| formula | symmetry | functional | remark | result |
|---|---|---|---|---|
| WTi$_{2}$ZrC$_{4}$ | R3m | MACE-MPA-0 (machine-learned potential) | without LO-TO splitting | highest zone-center phonon frequency 676 cm-1 |
| Sn$_{2}$Ge$_{7}$Si | Cm | r²SCAN+SOC | - | formation energy 0.04 eV/atom |